{"compound": "Th3N4", "space_group": "R-3m, #166", "method": "r2SCAN+rVV10", "lowest optical phonon frequency [cm^-1]": 64, "highest phonon frequency at Γ with the non-analytical term correction [cm^-1]": 633, "total width Δω of the hyperbolic spectral ranges [cm^-1]": 246}
{"compound": "Ir2YLaH4", "space_group": "Amm2, #38", "method": "DFT (r2SCAN)", "lowest optical phonon frequency [cm^-1]": 92, "ω_max(Γ) without LO-TO splitting [cm^-1]": 1815, "frequency of H vibrating in phase with its periodic images [cm^-1]": 1238}
{"compound": "SnS2", "space_group": "I41/amd, #141", "method": "r2SCAN+rVV10", "lowest optical phonon frequency [cm^-1]": -51, "highest phonon frequency at Γ with the non-analytical term correction [cm^-1]": 379}
{"compound": "CsRbF2", "space_group": "Pmmn", "method": "DFT (r2SCAN)", "lowest optical phonon frequency [cm^-1]": 45, "frequency of the softest polar mode [cm^-1]": 150, "spectral width with ε′ < 0 between 30 and 330 cm⁻¹ [cm^-1]": 105}
{"compound": "Ta2O11C4", "space_group": "Cmmm, #65", "method": "r2SCAN+D4", "lowest optical phonon frequency [cm^-1]": 35, "highest phonon frequency at Γ with the non-analytical term correction [cm^-1]": 1807, "total width Δω of the hyperbolic spectral ranges [cm^-1]": 769, "frequency of the softest polar mode [cm^-1]": 120}
{"compound": "B2SO6", "space_group": "I-42d, #122", "method": "r2SCAN+rVV10", "lowest optical phonon frequency [cm^-1]": 113, "highest phonon frequency at Γ with the non-analytical term correction [cm^-1]": 1375, "total width Δω of the hyperbolic spectral ranges [cm^-1]": 548, "frequency of the softest polar mode [cm^-1]": 252}
{"compound": "BiTeBr", "space_group": "P3m1, #156", "method": "r2SCAN+D4", "lowest optical phonon frequency [cm^-1]": 70, "highest phonon frequency at Γ with the non-analytical term correction [cm^-1]": 164, "total width Δω of the hyperbolic spectral ranges [cm^-1]": 51, "frequency of the softest polar mode [cm^-1]": 70}
{"compound": "Tl3NaSe4", "space_group": "Cccm, #66", "method": "r2SCAN+rVV10", "lowest optical phonon frequency [cm^-1]": 20, "highest phonon frequency at Γ with the non-analytical term correction [cm^-1]": 200, "frequency of Na vibrating in phase with its periodic images [cm^-1]": 89}
{"compound": "TlC2N3", "space_group": "Imm2", "method": "r2SCAN+rVV10", "lowest optical phonon frequency [cm^-1]": 58, "highest phonon frequency at Γ with the non-analytical term correction [cm^-1]": 2268, "total width Δω of the hyperbolic spectral ranges [cm^-1]": 174, "frequency of the softest polar mode [cm^-1]": 58}
{"compound": "ordered Rb0.5Li0.5Cl", "space_group": "Cmcm, #63", "method": "r2SCAN+rVV10", "lowest optical phonon frequency [cm^-1]": 31, "frequency of the softest polar mode [cm^-1]": 31, "spectral width with ε′ < 0 between 30 and 330 cm⁻¹ [cm^-1]": 2}
{"compound": "NaNH3I", "space_group": "P21/m, #11", "method": "r2SCAN+rVV10", "lowest optical phonon frequency [cm^-1]": 43, "highest phonon frequency at Γ with the non-analytical term correction [cm^-1]": 3524, "frequency of Na vibrating in phase with its periodic images [cm^-1]": 160}
{"compound": "BaCl2", "space_group": "P-62m", "method": "r2SCAN+rVV10", "lowest optical phonon frequency [cm^-1]": 47, "highest vibrational frequency [cm^-1]": 231}
{"compound": "ThBeN2", "space_group": "I-42d, #122", "method": "r2SCAN+rVV10", "lowest optical phonon frequency [cm^-1]": 117, "highest phonon frequency at Γ with the non-analytical term correction [cm^-1]": 717, "total width Δω of the hyperbolic spectral ranges [cm^-1]": 214}
{"compound": "TaO2I", "space_group": "Cmcm, #63", "method": "r2SCAN+rVV10", "lowest optical phonon frequency [cm^-1]": 37, "highest phonon frequency at Γ with the non-analytical term correction [cm^-1]": 806, "total width Δω of the hyperbolic spectral ranges [cm^-1]": 523}
{"compound": "zircon-type VScO4", "space_group": "I41/amd, #141", "method": "r2SCAN+rVV10", "lowest optical phonon frequency [cm^-1]": 95, "highest phonon frequency at Γ with the non-analytical term correction [cm^-1]": 982}
{"compound": "TaO2(ClO2)", "space_group": "P21", "method": "r2SCAN+rVV10", "lowest optical phonon frequency [cm^-1]": 49, "highest phonon frequency at Γ with the non-analytical term correction [cm^-1]": 878, "total width Δω of the hyperbolic spectral ranges [cm^-1]": 563, "frequency of the softest polar mode [cm^-1]": 49}